Q: What does r²SCAN+rVV10//rev-vdW-DF2 give for the reaction H2O* → OH* + H* on Rh(111) precovered with 2.5 Me-amd per nm² (1.57 nm² cell, Me-amd: N,N'-dimethylacetamidinate) (remark: the same calculation in rev-vdW-DF2 missed its lab check on clean surfaces' barriers; the slab's lower magnetic state isn't used; it binds differently on the clean surface; the clean surface's cell may differ in width)?
A: The energy of the transition state less that on the clean surface, both relative to the gas is -0.16 eV.

Q: What does rev-vdW-DF2 give for the reaction Ru(CH2CHCHCH2)(PhEt)* → Ru(CH2CHCHCH2)* + PhEt* on Ru(10-15) precovered with 11.8 H per nm² (1.69 nm² cell, PhEt: ethylbenzene) (remark: this method missed its lab check on clean surfaces' barriers; the clean surface's value is doubtful)?
A: The energy of the transition state less that on the clean surface, both relative to the gas is 1.53 eV.

Q: What does rev-vdW-DF2 give for the loss of one H atom from adsorbed CH$_3$CH$_2$I to the Mo(110) surface, leaving CH$_2$CH$_2$I* and H*, at a N(CH$_3$)$_2$ precoverage of 4.5 per nm² (1.12 nm² cell) (remark: this method missed its lab check on clean surfaces' barriers; the layer rearranges into a higher form than its reference, and a lower one may exist; a lower path, on which other bonds change too, may exist; the clean surface's value is doubtful; a reactant or product has no intact minimum)?
A: The energy of the transition state less that on the clean surface, both relative to the gas is 1.79 eV.

Task: estimate the rev-vdW-DF2 result for the reaction Ir(cod)(Cp)* → Ir(cod)* + (Cp)* on Ir(111) precovered with 5.6 NH per nm² (1.61 nm² cell, cod: 1,5-cyclooctadiene) (remark: this method missed its lab check on clean surfaces' barriers; the layer has a lower arrangement that the search missed; the search may have missed a lower arrangement of the layer; the saddle is mainly another motion than the bond's breaking; it binds differently on the clean surface; the clean surface's value is doubtful).
Answer: energy of the transition state less that on the clean surface, both relative to the gas 0.85 eV

Task: estimate the optB88-vdW//rev-vdW-DF2 result for the dissociation step Co(CH$_2$CHCH$_2$)(CO)$_3$(a) → Co(CH$_2$CHCH$_2$)(CO)$_2$(a) + CO(a) on the Si-terminated CoSi$_2$(111) slab with extra Si preadsorbed at an areal density of 16.1 nm⁻² (1.49 nm² cell) (remark: the same calculation in rev-vdW-DF2 missed its lab check on clean surfaces' barriers; the barrier may be too high, as the path starts above the reactants' lowest state; only an estimate, as no saddle converged; it binds differently on the clean surface).
Answer: energy of the transition state less that on the clean surface, both relative to the gas 0.05 eV

Q: What does optB88-vdW//rev-vdW-DF2 give for the reaction MoH2Cp2* → MoH2(cyclo[CCHCHCHCH])(Cp)* + H* on Si-terminated tetragonal MoSi2(112) precovered with 3.0 (Cp) per nm² (1.65 nm² cell) (remark: the same calculation in rev-vdW-DF2 missed its lab check on clean surfaces' barriers; the search may have missed a lower arrangement of the layer; it binds differently on the clean surface)?
A: The energy of the transition state less that on the clean surface, both relative to the gas is 0.35 eV.

Q: What does optB88-vdW//rev-vdW-DF2 give for the reaction HCl* → Cl* + H* on Si-terminated Mo3Si(110) precovered with 8.9 Cl per nm² (1.35 nm² cell) (remark: the same calculation in rev-vdW-DF2 missed its lab check on clean surfaces' barriers; the layer rearranges into a higher form than its reference, and a lower one may exist; the clean surface's value is doubtful)?
A: The energy of the transition state less that on the clean surface, both relative to the gas is 1.40 eV.

Q: What does optB88-vdW//rev-vdW-DF2 give for the TaF$_5$* → TaF$_4$* + F* step on Al-terminated Al$_3$Ta(110) at a CH$_3$ precoverage of 7.2 nm⁻² (1.4 nm² cell) (remark: the same calculation in rev-vdW-DF2 missed its lab check on clean surfaces' barriers; the layer has a lower arrangement that the search missed; the saddle has no imaginary mode on a rigid slab; the layer rearranges into a lower form than its reference)?
A: The energy of the transition state less that on the clean surface, both relative to the gas is 1.98 eV.